formula; system; method; effective coordination number of silicon; mean bond length around Si [Å]; effective coordination number of zirconium; mean bond length around Zr [Å]; effective coordination number of oxygen; mean bond length around O [Å]
tetragonal P42/nmc phase of ZrO2 with 6.25% Si on cation sites, the dopants filling neighbouring cation planes one after another, planes normal to the polar phase's b axis; relaxed lattice, Zr30Si2O64 simulation cell; r²SCAN+rVV10; 4.0; 1.666; 6.7; 2.153; 3.1; 2.087